Calculated properties

crystal	case	theory	remark	result
Zr solute at the Σ3 (112)[1-10] STGB in fcc Cu	substitutional at a Cu site 3.2 Å from the GB plane, one solute per 0.63 nm²	DFT (r2SCAN)	this method missed its lab check	energy of the segregated solute minus that of the solute on a substitutional site in bulk Cu -0.48 eV
phosphorus at the coincidence-lattice interface of copper (111) with the nitrogen-terminated (0001) face of WC-type TaN	one solute per 0.66 nm² of interface, lattice-matched at 4:3 surface cells with a 30° twist, mismatch strain of -0.6% and -0.6% taken up by TaN	RPBE	not checked against measurements; an idealized interface, with no sites tried inside the TaN	solute binding energy at the most stable site relative to a substitutional site in bulk Cu, negative if bound -0.38 eV
Sn segregant at the Ti-terminated Cu(111)/TiN(111) coincidence interface	substitution at the most open Cu site, coverage one solute per 0.66 nm², 4 and 3 surface cells matched, relative rotation 30°, TiN strained -2.4% and -2.4%	DFT (r2SCAN)	not checked against measurements; an idealized interface, with no sites tried inside the TiN	energy of the segregated solute minus that of the solute on a substitutional site in bulk Cu -0.28 eV